## alpha-quartz SiO₂ in No. 154, nearest-neighbor B(Si)–Hᵢ pair, C1-symmetric defect with net charge 0
r2SCAN results
length of the defect's H-O bond: 0.967 Å
H...O separation between the hydrogen of the defect and the closest acceptor it points towards: 2.249 Å
⟨d(B–O)⟩ over 3 O neighbors of the defect B: 1.372 Å
net integrated spin magnetization: 0 μB

## sinoite (Si₂N₂O), nearest-neighbor Vac(Si)–Hᵢ pair, C1-symmetric defect with net charge -3
r2SCAN results
length of the defect's H-O bond: 0.996 Å
H...N separation between the hydrogen of the defect and the closest acceptor it points towards: 1.921 Å
net integrated spin magnetization: 0 μB

## m-HfO₂, nearest-neighbor S(O)–Hᵢ pair, C1-symmetric defect at the 3-fold O site, q = +3
r2SCAN results
length of the defect's H-O bond: 0.977 Å
H...O separation between the hydrogen of the defect and the closest acceptor it points towards: 1.894 Å
length of the defect's S-O bond: 1.697 Å
net integrated spin magnetization: 0 μB

## β-Ga₂O₃, nearest-neighbor C(O)–Hᵢ pair, C1-symmetric defect at the 3-fold O site, q = +1
r2SCAN results
length of the H–O bond at the defect center in a supercell of 80 lattice sites with single-k-point sampling: 1.043 Å
hydrogen–oxygen contact distance to the closest acceptor in front of the defect's H (supercell of 80 sites, single-k-point sampling): 1.449 Å
length of the C–O bond at the defect center in a supercell of 80 lattice sites with single-k-point sampling: 1.615 Å
net integrated spin magnetization: 0 μB

## ZnO, Hᵢ center, defect charge +1, point group C3v
PBEsol at r2SCAN's lattice results
length of the defect's H-O bond: 0.981 Å

## baddeleyite (ZrO₂), nearest-neighbor Hf(Zr)–Hᵢ pair, C1-symmetric defect with net charge +1
HSE06 at r2SCAN's lattice results
length of the defect's H-O bond: 0.975 Å
H...O separation between the hydrogen of the defect and the closest acceptor it points towards: 1.94 Å

## InGaZnO₄ in No. 10, nearest-neighbor Hᵢ–Oᵢ pair, C1-symmetry configuration with q = +1, row-wise Ga–Zn order
PBEsol at r2SCAN's lattice results
length of the defect's H-O bond: 1.015 Å
H...O separation between the hydrogen of the defect and the closest acceptor it points towards: 1.677 Å
oxygen–oxygen bond distance in the defect centre: 1.444 Å

## HfZrO₄ in No. 7, nearest-neighbor Sr(Hf)–Hᵢ pair, orthorhombic (polar), alternately stacked (001) planes of Hf and Zr, defect charge -1, C1 point symmetry
HSE06 at r2SCAN's lattice results
length of the defect's H-O bond: 0.967 Å
H...O separation between the hydrogen of the defect and the closest acceptor it points towards: 1.956 Å

## alpha-Al2O3 in R-3c, vacancy of Al next to interstitial H, charge -2, C1 symmetry
PBEsol at r2SCAN's lattice results
length of the defect's H-O bond: 1.005 Å
H...O separation between the hydrogen of the defect and the closest acceptor it points towards: 2.091 Å

## rutile TiO₂, nearest-neighbor Hᵢ–Hᵢ pair, C1-symmetric defect with net charge +2
RPBE at r2SCAN's lattice results
remark: the perfect host has unstable modes in r2SCAN
smallest bond length r(H–O) at the defect centre: 0.984 Å
length of the shortest H···O contact to an acceptor faced by the other of the defect's two hydrogen atoms: 2.029 Å
2nd smallest bond length r(H–O) at the defect centre: 0.985 Å
H···O separation between one of the defect's two hydrogen atoms and the nearest acceptor it points towards: 1.978 Å